{"compound": "Tl displaced from its lattice site in InSb at +1% strain", "method": "VASP (LDA)", "threshold electron energy for displacement [keV]": 399, "Frenkel pair formation energy [eV]": 2.40, "activation energy for return [eV]": 0.560, "relaxation volume Ω_rel of the pair [Å³]": -18.6}
{"compound": "Zn displaced from its lattice site in GaN at +0.5% strain", "method": "PBEsol Born-Oppenheimer dynamics with relativistic knock-on kinematics", "threshold electron energy for displacement [keV]": 301}